Task: estimate the r2SCAN+U+rVV10 result for KTlFeBr5 (space group C2/c).
Answer: total magnetic moment per atom 0.0 μ_B/atom

Task: estimate the r2SCAN+U result for (NH4)2NaFeF6 (space group Fm-3m).
Answer: total magnetic moment per atom 0.0 μ_B/atom

Task: estimate the r²SCAN result for La8CoRuRh2 (space group P2/m).
Answer: total magnetic moment per atom 0.0 μ_B/atom

Task: estimate the r²SCAN result for FePd6In (space group P4/mmm).
Answer: total magnetic moment per atom 0.6 μ_B/atom